gaseous AlF3(OMe2), name: (dimethyl ether)trifluoroaluminium
functional: ωB97M-V//ωB97X-D3(BJ)
remark: the ion is at best metastable
Al(3s) character of the attached electron's orbital after anion fragmentation: 44 %
Al(3p) character of the attached electron's orbital after anion fragmentation: 33 %
F(2p) character of the attached electron's orbital after anion fragmentation: 13 %
fraction of the fragmented anion's excess-electron orbital lying outside the occupied free-atom shells: 8 %
r_rms of the excess-electron orbital (fragmented anion): 1.9 angstrom